gas-phase ligand exchange Mo((CH3)3CN)2Cl2 + BH3 → MoH((CH3)3CN)2Cl + BH2Cl / collision-limit rate theory on ωB97M-V//ωB97X-D3(BJ) (remark: not checked against measurements; no saddle was found, and the real rate may be far lower; the pair may be trapped as a complex) / upper limit to log₁₀ k at 100 °C (high-pressure limit, k in cm³ molecule⁻¹ s⁻¹) -10.9 / upper limit to log₁₀ k at 200 °C (high-pressure limit, k in cm³ molecule⁻¹ s⁻¹) -10.3 / upper limit to log₁₀ k at 300 °C (high-pressure limit, k in cm³ molecule⁻¹ s⁻¹) -9.9 / upper limit to log₁₀ k at 400 °C (high-pressure limit, k in cm³ molecule⁻¹ s⁻¹) -9.7
surface step Ir(cyclo[CCH2CH2CHCHCH2CH2CH])(C5H4Et)* → Ir(C5H4Et)* + cyclo[CCH2CH2CHCHCH2CH2CH]* on Ir(100) / harmonic transition-state theory on optB88-vdW//rev-vdW-DF2 (remark: the same calculation in rev-vdW-DF2 missed its lab check on barriers; an adsorbate's ring lies on the surface, and has nearly left its metal; the saddle has no imaginary mode on a rigid slab; the barrier may be too low, as DFT didn't follow the whole path) / log₁₀ of the forward rate constant kf (s⁻¹) at 200 °C 2.3 / log₁₀ of the forward rate constant kf (s⁻¹) at 300 °C 4.2 / log₁₀ of the forward rate constant kf (s⁻¹) at 400 °C 5.4
intermediate in the aqueous oxidation of the Si-H bond of Si(GeH3)3-H (a cluster model of SiGe) by H2O2 with NH3, 3 further explicit waters, etchant at 1 mol/L, its parts already together, multistep oxidation; at this point: adduct / B3LYP-D4/C-PCM / Si–H_LG distance (LG: leaving group) 1.492 angstrom / Si–O distance to the incoming group 1.898 angstrom / angle between the newly bound group and the leaving group at the reaction center 90 °
protonolysis reaction Ti(OH)Cl3(g) + H2O(g) → Ti(OH)2Cl2(g) + HCl(g) / ωB97M-V//ωB97X-D3(BJ) (remark: this method missed its lab check on transition metals' reaction enthalpies) / ΔHr(T = 298 K) 9.0 kJ/mol / Gibbs free energy of reaction at 100 °C and 1 bar 16.7 kJ/mol / Gibbs free energy of reaction at 200 °C and 1 bar 18.1 kJ/mol / Gibbs free energy of reaction at 300 °C and 1 bar 19.3 kJ/mol / Gibbs free energy of reaction at 400 °C and 1 bar 20.3 kJ/mol
4H-SiC in P6_3mc, nearest-neighbor S_C–C_i pair, at the h site of C, total magnetic moment 1 μ_B for q = +1 and 0 μ_B for q = 0, metastable configuration for q = 0 / DD-r2SCAN (remark: such values missed their lab check) / Eem for electron capture at q = +1 (vertical, if radiative) 1.15 eV / optical ionization energy (vertical) for electron detrapping from charge 0 2.30 eV / vertical photoluminescence energy for hole capture at charge 0 1.21 eV / vertical photoionization energy for hole emission from charge state +1 2.35 eV
amorphous In-Ga-Zn-O (In:Ga:Zn = 1:4:1), O atom (bonded to 3 Ga; 3.50 Å from the defect) at interstitial H (charge +1; as a hydroxyl; nearest metals Zn at 2.5 Å, Ga at 2.5 Å, Ga at 2.6 Å, Zn at 2.6 Å and Ga at 2.7 Å) / r2SCAN (remark: not checked against measurements; a learned potential made the glass; without the cell's charged background, about 0.2 eV higher per unit of positive charge; with the core hole its sign may differ) / O 1s BE shift (initial state only) vs. mean O BE of the defect-free film 0.18 eV / initial-state O 1s core-level binding energy shift relative to the same atom in the defect-free structure 0.32 eV
amorphous In-Zn oxide (In:Zn = 1:2), O atom (neighbours Zn at 1.97 Å (which has 4 O), Zn at 2.03 Å (4 O), In at 2.05 Å (4 O), Zn at 2.05 Å (4 O)), defect-free, quenched sample 5, 1 eV broadening, energy scale calibrated to ZnO's measured peak / r2SCAN with half a core hole (remark: such values missed their lab check; a learned potential made the glass) / E_onset (O K-edge, σ = 0.25 Mb) 531.44 eV / spectral centroid Ec of the oxygen K-edge absorption in the range 528 to 548 eV 538.64 eV / photon energy of the 1st of 2 absorption maxima at the oxygen K edge 534.8 eV / position of the 2nd of 2 oxygen K-edge absorption peaks 537.5 eV
a 4-atom Zn cluster on graphene, lowest heaped or upright form / r2SCAN+rVV10 / shortest Zn-Zn distance in the cluster 2.58 angstrom / shortest distance to a surface C atom 3.64 angstrom / Q_Bader of the cluster 0.05 e / Σm_Hirshfeld over the cluster atoms (spin only) 0.0 Bohr magnetons / cluster–substrate binding energy excluding the relaxation of the detached cluster (positive = bound) 0.42 eV
short-circuited metal-insulator-metal stack of Ir(110), tetragonal P42/nmc HfO2(100) and Ir(110), 8 cation planes, clamped to the polar-phase lattice, pseudocubic indexing, fourfold axis in-plane along the polar phase's long axis, fcc iridium electrodes lattice-matched to the film, ideally abrupt, monodomain / r2SCAN+rVV10 (remark: not checked against measurements) / E(capacitor) − E(same capacitor, polar film) 79 meV per formula unit / interface and electrostatic-field part of the energy difference from the polar capacitor -0.11 J/m²
bulk crystalline CuCl in F-43m, etch reaction CuCl(s) + H(Me2amd)(g) → Cu(Me2amd)(g) + HCl(g) (Me2amd = N,N'-dimethylacetamidinate) / rev-vdW-DF2//r2SCAN+rVV10 (remark: only r2SCAN+rVV10 has a lab check's verdict) / energy change of the overall reaction per etched atom 3.09 eV
protonolysis reaction Rh(CH2CHCH2)(CO)2(g) + HBr(g) → RhBr(CO)2(g) + CH3CHCH2(g) / CCSD(T)//ωB97X-D3(BJ) (remark: the same calculation in ωB97M-V missed its lab check on transition metals' reaction enthalpies) / ΔHr(T = 298 K) 18.6 kJ/mol
InH2(CH3) + SiH4 → InH3 + SiH3CH3 (gas-phase ligand exchange) / ωB97M-V//ωB97X-D3(BJ) (remark: not checked against measurements) / singlet TS enthalpy relative to isolated reactants (T = 298 K) 125.4 kJ/mol
Si0.5Ge0.5(100) passivated with OH on the Si end and H on the Ge end of every dimer, switching sides from one dimer to the next in the row, Zn atom (in C2H5Zn; bonded to C, and to O of the surface) of the adsorbed product of the step O-H* + ZnEt2 → O-ZnEt* + C2H6, adsorbed at an areal density of 0.82/nm² / r2SCAN ΔSCF on r2SCAN+rVV10 geometries (remark: not checked against measurements; one random arrangement of the alloy; the product may have lower forms) / core-level Zn 2p3/2 binding-energy shift relative to Zn bonded to 2 C in gaseous ZnEt2 -0.88 eV / initial-state part of the Zn 2p3/2 shift (relative to Zn bonded to 2 C in gaseous ZnEt2) 0.55 eV / final-state (screening) part of the Zn 2p3/2 shift (relative to Zn bonded to 2 C in gaseous ZnEt2) -1.43 eV
(0001) surface of β-Si3N4 bearing 6.0 NH2 and 6.0 NH per square nanometer, band of the bend of NH bonded to two Si (the lower in wavenumber of 2 such; one mode per cell) at the reacting site after the step N-H* + N-Hf(NH2)3* → (N)2Hf(NH2)2* + NH3 (earlier: HfCl4 binds at N-H and loses Cl as HCl, then NH3 replaces the grafted group's Cl with NH2, releasing HCl (three times)), simulation cell of 1.5 nm² / rev-vdW-DF2 (remark: such values missed their lab check in r2SCAN+rVV10; the product may have lower forms; less sure, as it couples to atoms that were held) / harmonic wavenumber 694 1/cm
amorphous-phase In2O3, O atom (bonded to 3 In at 2.00 to 2.12 Å), pristine, quenched model 5 / HSE06 on r2SCAN geometries (remark: such values missed their lab check; a learned potential made the glass) / oxygen-17 quadrupolar coupling C_Q 6.09 MHz
P-4m2 Si3Ge with 3.8×10²⁰ C atoms/cm³ occupying 1.04% of the Si positions, ordered-alloy host, neutral dopant superlattice, 4 Si nearest neighbors, lattice fixed at the undoped r2SCAN value, -42m site, without SOC / TASK on r2SCAN geometries (remark: the same calculation in HSE06 missed its lab check; another form is close in energy, and other methods may prefer it) / computed change in Eg with doping (host-like valence edge to host-like conduction edge) -0.021 eV
reaction H2O* + O* → 2 OH* on Si-terminated TaSi2(10-12) precovered with 11.8 O per nm², A = 1.53 nm² / harmonic transition-state theory on RPBE//rev-vdW-DF2 (remark: the surface itself rearranges; the layer rearranges into a lower form than its reference; the layer has a lower arrangement that the search missed; the barrier may be too low, as DFT didn't follow the whole path) / 200 °C forward rate constant per site at unit coverages, log10(k/s⁻¹) 5.5 / 300 °C forward rate constant per site at unit coverages, log10(k/s⁻¹) 6.7 / 400 °C forward rate constant per site at unit coverages, log10(k/s⁻¹) 7.6 / log10 of the reverse rate constant in s⁻¹ at 300 °C, per site at unit coverages -8.4
HfO2 in Pca21, interstitial O next to interstitial O, charge +1, spin 1/2, about C1 symmetry, nucleus: O with 1 O at 1.43 Å and 3 Hf at 2.08 to 2.73 Å, part of the defect, 3.19 Å from the atom with the most spin / r2SCAN on HSE06 geometries (remark: this charge is never the stable one; the electron may be partly the host's own) / quadrupolar coupling constant χ of oxygen-17 -16.9 MHz / Voronoi atomic spin population ρ 0.057 electrons
hexagonal La2O3, nearest-neighbor Y_La–Vac_O pair, charge -1, spin 1/2, on the O site with 6 La at a mean 2.73 Å, about C1 symmetry, nucleus: La with 7 O at 2.37 to 2.91 Å, 3.73 Å from the atom with the most spin / HSE06 (remark: this charge is never the stable one; the defect's images may have set the spin's place; the isotropic part lacks core polarization) / ¹³⁹La Fermi contact hyperfine coupling -7.68 MHz / axial component T of the ¹³⁹La A-tensor (A∥ = a_iso + 2T) 4.02 MHz
Si(100)-(2×1):F with one F on each dimer atom, etch step F(g) → F (on the site's own Si), with the surface's Ge-Si (the named bond) parted (the first reaction of F• near the Si-Ge back bond of (*Ge)2(*SiF)SiF; Ge in place of two of the site's Si neighbours), cell area 1.18 nm² / r2SCAN+rVV10 (remark: the etchant has already bound at the start; the saddle may be that of another motion) / zero-point energy correction to the transition-state energy, relative to the separated reactants 0.02 eV
Al2La in Fd-3m, added La atom, in an Al site, the original Al pushed off it / PBEsol + dilute-defect thermodynamics (remark: not checked against measurements) / E_f,eff (low T, stoichiometric composition) 4.55 eV
monoclinic ZrO2 in P21/c, Nb on Zr's site next to interstitial F, charge -1, spin 1/2, about C1 symmetry, nucleus: O with 1 Nb at 1.99 Å and 2 Zr at 2.07 to 2.08 Å, 1.99 Å from the atom with the most spin / r2SCAN on HSE06 geometries (remark: in a test radical the isotropic part was over 25% off the all-electron value) / a_iso(¹⁷O) -0.04 MHz / axial component of the ¹⁷O hyperfine tensor, (A∥ − A_iso)/2 -3.66 MHz
the reactant complex of the gas-phase protolysis Ta(CH3)3Cl2 + PH3 → Ta(CH3)3(PH2)Cl + HCl, singlet / r2SCAN-D4//ωB97X-D3(BJ) (remark: not checked against measurements) / enthalpy change from the free reactants at 298 K 1.5 kJ/mol
3.6 S atoms nm⁻² on initially bare CoSi2(111) ending in a Si-Co-Si trilayer, cell area 1.10 nm² / r2SCAN+rVV10 (remark: a rebuilt layer, which a real surface needn't reach) / work function Φ 5.31 eV / modification-induced work function change, ΔΦ -0.02 eV
the reaction SiH2Br2* → SiH2Br* + Br* on Si-terminated ZrSi2(021) (axes c < a < b) / r2SCAN+rVV10//rev-vdW-DF2 (remark: not checked against measurements) / energy of reaction with all species adsorbed separately -1.85 eV
clean (-111) facet of m-ZrO2, reaction Zr(SCH3)* + CH3SH(g) → Zr(SCH3)2* + H* (on O) at a top Zr atom (originally bonded to 6 O), cell area 1.33 nm² / rev-vdW-DF2//r2SCAN+rVV10 (remark: not checked against measurements; a state may be metastable) / ΔE_rxn for the ligand-uptake step -1.13 eV
h-BN, nearest-neighbor Mg_B–N_B pair, at the measured lattice, charge +2, C1 symmetry, atom: the defect's N, with 3 N as neighbours / PBEsol / ωE (stiffest axis, all other atoms clamped) 1186 1/cm
wurtzite-type ZnO with cadmium substituted on 8.33% of the cation sites, (0001) film, equibiaxial strain +3%, one SQS realization, cell contents Zn44Cd4O48 / r2SCAN (remark: not checked against measurements) / static dielectric tensor component ε11 = ε22 at constant strain (3 ∥ c) 9.79 / ε∥(0) for E ∥ c at fixed strain 10.90
anosovite-type Ta3N5, Bi_Ta, Wyckoff position 4c, coordinated by 6 N at an average distance of 2.08 Å / r2SCAN with HSE06 band edges / zero-phonon line for hole capture in charge state -2 1.25 eV / relaxation energy for hole capture in charge state -2 0.35 eV / avg. phonon energy (h⁺ capture at q = -2) 72 meV / lower bound to the Huang-Rhys S factor for hole capture at a centre in charge state -2 4.8 / classical barrier height Eb for nonradiative h⁺ capture at q = -2 0.59 eV / full width at half maximum of the emission band at 300 K for hole capture at charge -2 0.40 eV
aqueous Si(OH)2F-OSi(OH)3 + F⁻ reaction (Si–O cleavage, SiO2 cluster model), microsolvated with 1 extra H2O, 1 mol·L⁻¹ etchant, associative (via adduct) / ωB97M-V/SMD//B3LYP-D4 (remark: this method missed its lab check; with so few waters the separated reactants lie too high, so the etchant seems too reactive) / ΔE_elec of the reactant complex vs. separated reactants -97.8 kJ/mol / electronic energy of TS1 (Si–F bond formation) relative to the isolated reactants -90.1 kJ/mol / electronic energy of the adduct intermediate relative to the separated reactants -114.5 kJ/mol / electronic energy of TS2 (Si-O bond cleavage) relative to the separated reactants -40.8 kJ/mol / electronic energy of the product complex relative to the isolated reactants -110.4 kJ/mol
Ni(CH3N(CH3)CH2CHN(CH3)CH3) adsorbed on Ni/Si-terminated NiSi(010) (axes b < a < c) / rev-vdW-DF2 (remark: this method missed its lab check) / formation energy taking Ni(s), CH4(g), NH3(g) and H2(g) as the reference states 3.43 eV
vitreous Al2SiO5, reaction Si-O + H2 → Si-H + H-O of one molecule with one Si-O bond, at one Si–O–Al linkage of 113° chosen for a low-energy product, scissile bond 1.61 Å, 4 O around the attacked Si, 1 Si and 1 Al around the leaving O / transition-state theory on r2SCAN+rVV10 (remark: not checked against measurements; a learned potential made the glass; other bonds change too; the highest of 2 saddles; no tunnelling or back reaction) / log10 of the pre-exponential factor in s⁻¹ at 25 °C, including the zero-point contribution 12.5 / log10 of the pre-exponential factor in s⁻¹ at 400 °C, including the zero-point contribution 12.1 / log10 of the pre-exponential factor in s⁻¹ at 900 °C, including the zero-point contribution 11.9